{"compound": "AlGaHgS3Se", "space_group": "#1", "system": "-3% biaxial strain parallel to (010)", "method": "r²SCAN", "first-shell Hg bond distance (max.) [Å]": 2.634, "relative change in the (010) interplanar spacing [%]": 2.698}
{"compound": "In4AsPBi2", "space_group": "#82", "system": "+1.5% biaxial strain parallel to (001)", "method": "r²SCAN", "strain energy [meV atom⁻¹]": 2.747, "mean in-plane normal stress in the tension-positive convention [GPa]": 0.894}